{"formula": "CaCo4In6", "sg": "No. 121", "xc": "HSE06", "calculated band gap [eV]": 0.00}
{"formula": "DyAl3", "case": "(111) slab, about 7 Å thick, with La for the outermost Dy", "xc": "HSE06", "E_vac − EF [eV]": 3.02}
{"formula": "Ti4Mo2CoNi", "sg": "No. 139", "xc": "MS-PBEl", "calculated band gap [eV]": 0.00}
{"formula": "HfNb2Ga2", "sg": "P4/mbm", "case": "(100) surface, 7.0 Å film", "xc": "HISS", "DOS within ~0.2 eV of EF [states/eV per atom]": 0.809}
{"formula": "BaSrMg10Ni4", "sg": "No. 12", "xc": "GGA-PBEsol", "V/N [Å^3/atom]": 21.6}
{"formula": "BiIn3Sb2Te9", "sg": "No. 8", "case": "two-dimensional structure, 2 layers", "xc": "rev-vdW-DF2", "remark": "doubtful", "ionization potential [eV]": 5.15}
{"formula": "Ca2Rh", "sg": "No. 225", "xc": "r²SCAN", "DOS within ~0.4 eV of EF [states/eV per atom]": 0.607}
{"formula": "SiBiTe3", "sg": "R-3", "xc": "LDA", "electron effective mass m* [m0]": 0.11}
{"formula": "Fe2MnSnN", "sg": "No. 123", "case": "Ga(Sn), 25% Ga", "xc": "SOGGA", "remark": "doubtful", "DOS within ~0.4 eV of EF [states/eV per atom]": 1.043, "spin polarization near EF [%]": -25.61, "M_tot per cell [Bohr magnetons]": 11.25}
{"formula": "WPd3Au", "sg": "No. 8", "xc": "GGA-PBEsol", "DOS within ~0.4 eV of EF [states/eV per atom]": 0.459, "WPd4–WAu4 mixing energy (I4/m endmembers as reference) [meV atom⁻¹]": -86.55}
{"formula": "AuIn2", "sg": "Fm-3m", "xc": "LDA", "DOS within ~0.4 eV of EF [states/eV per atom]": 0.328}
{"formula": "HfTi3As2P2", "sg": "No. 156", "xc": "r²SCAN", "V/N [Å^3/atom]": 16.9}